Calculated properties

With r²SCAN, we obtain for RbZr2O2N in P63/mmc a V/N of 14.1 Å^3/atom.
With HSE, we obtain for K3Ta3Si2O13 in P-62m a net magnetization of 0.00 μB per atom.
With r2SCAN+rVV10, we obtain for Sc2Te2Se in Fddd a D_calc of 5.08 g/cm³, an energy relative to competing phases of 11 meV atom⁻¹ and a crystal binding energy relative to isolated atoms of 4.82 eV per atom.
Calculations on B3 aluminium arsenide with r²SCAN yield an enthalpy of formation of -0.63 eV per atom. In experiments on it, the formation enthalpy is -116.3 kJ/mol, or -0.6027 eV/atom (cubic, 298 K).
With r²SCAN, we obtain for rubidium aluminium tungstate in P-3m1 an enthalpy of formation of -2.56 eV per atom.
Calculations on a (111)-oriented surface of Ag3Ge5P6 in I-43m with r²SCAN (remark: may be polar) yield a surface energy per unit area of 0.91 J m⁻².
With r²SCAN, we obtain for UZrC2 in Fd-3m a D_calc of 10.30 g/cm³, an energy relative to competing phases of 6 meV atom⁻¹, a crystal binding energy relative to isolated atoms of 7.23 eV per atom and a density of states at the Fermi level of 0.42 per eV per atom.
Calculations on Ni2PtCu2Al5 in P3m1 with r²SCAN yield a D_calc of 6.76 g/cm³, an energy relative to competing phases of 94 meV atom⁻¹, a crystal binding energy relative to isolated atoms of 4.62 eV per atom and a density of states at the Fermi level of 0.29 per eV per atom.
With r2SCAN+rVV10, we obtain for La4ZnSb2 in I-42d a compression modulus of 52 GPa.
With r²SCAN, we obtain for Pa2SnO6 in Cmcm a shear modulus of 26 GPa and an elastic modulus of 67 GPa.
Calculations on Pb5Zr2Ti3O15 in Pmm2 with HSE yield an enthalpy of formation of -2.43 eV per atom.
With GGA-PBEsol, we obtain for Lu14Si14O47 in Cm (compare: mixture) a PBEsol equilibrium volume of 12.71 Å^3/atom and an energy of formation ΔEf (GGA-PBEsol) of -3.205 eV per atom.
Calculations on trigermanium tetranitride in I-43d with HSE yield a calculated E_gap of 3.42 eV.
Calculations on dibarium titanate in I4/mmm with r2SCAN+rVV10 yield a D_calc of 6.06 g/cm³, an energy relative to competing phases of -10 meV atom⁻¹ and a crystal binding energy relative to isolated atoms of 6.30 eV per atom. Experimentally, Ba2TiO4 (P21/c) has a density of 5.3 g/cm³ (pycnometric).
With learned potential, on a structure that it relaxed and DFT didn't, we obtain for a (110)-oriented surface of gamma-brass Pd2Zn11 (slab: large) a ΔE_H* (MLFF energy and relaxation, not DFT-relaxed) of 0.13 eV, a ML-potential ΔE_ads(CO) on the ML-relaxed, not DFT-relaxed, structure of -0.56 eV and a machine-learning force field (MLFF) ΔE_ads(H) − ΔE_ads(CO) after MLFF relaxation with no DFT refinement of 0.69 eV.
Calculations on SrAs2O4 in P21/c with HSE yield a net magnetization of 0.00 μB per atom.
Calculations on Co6GeSi in P4/mmm with r²SCAN yield a net magnetization of 1.11 μB per atom.
With r²SCAN, we obtain for the (100) surface of PtAlSi in P42/mmc a surface energy per unit area of 1.46 J m⁻².
With r²SCAN, we obtain for KNi10Ge5 in P4/m a D_calc of 7.57 g/cm³, an energy relative to competing phases of 115 meV atom⁻¹, a crystal binding energy relative to isolated atoms of 4.32 eV per atom and a density of states at the Fermi level of 0.48 per eV per atom.
Calculations on Cu7HgW8O32 in C2 with r2SCAN+U yield a shear modulus of 33 GPa and an elastic modulus of 91 GPa.
Calculations on CrIr3 in P63/mmc with r²SCAN yield a shear modulus of 200 GPa and an elastic modulus of 496 GPa.
Calculations on Ni2InSb in P-6m2 with r²SCAN yield a D_calc of 8.61 g/cm³, an energy relative to competing phases of 41 meV atom⁻¹, a crystal binding energy relative to isolated atoms of 3.77 eV per atom and a density of states at the Fermi level of 0.50 per eV per atom.
With r²SCAN, we obtain for MgGa6GeP8 in I-42m a net magnetization of 0.00 μB per atom.
With r²SCAN, we obtain for Zr4MoGe3 in I4/mcm a compression modulus of 148 GPa.
Calculations on Co9Sn4Ge7 in R-3m with r²SCAN yield a D_calc of 7.68 g/cm³, a crystal binding energy relative to isolated atoms of 4.10 eV per atom and a density of states at the Fermi level of 0.44 per eV per atom.
Calculations on Ni6As7 in P-6m2 with r²SCAN yield a compression modulus of 135 GPa.
Calculations on a (0001)-oriented surface of Ta2ZnC in P-3m1 with GGA-PBEsol yield a WF of 4.31 eV.
With r²SCAN, we obtain for CoRu3Si4 in Im-3m a largest site-resolved magnetic moment of 1.08 Bohr magnetons, a μ0M of 0.12 T, a magnitude of the spin polarisation of the Fermi-level density of states of 60 % and an energy gain of the FM state over the most stable alternative spin configuration of 12 meV per magnetic atom.
With r²SCAN, we obtain for discandium trisulfide in Fddd a Wulff shape elongation of 1.06, an ECS flatness of 1.12, a surface area fraction of the dominant form on the equilibrium crystal shape of 51 %, a mean specific surface energy of the Wulff polyhedron of 0.57 J m⁻², a formation energy of a 5 nm nanoparticle of -2.089 eV per atom and an equilibrium morphology sphericity of 0.83.
With r²SCAN, we obtain for Ti8Ta3C11 in I4/mmm a V/N of 10.4 Å^3/atom.
Calculations on CdZn2I5 in C2/m with r2SCAN+rVV10 yield a D_calc of 5.05 g/cm³ and a crystal binding energy relative to isolated atoms of 2.10 eV per atom.
With r²SCAN, we obtain for a (100)-oriented surface of Ruddlesden–Popper Sr3Ir2O7 in C2/c an Ead (intact H2O, r2SCAN) of -0.95 eV.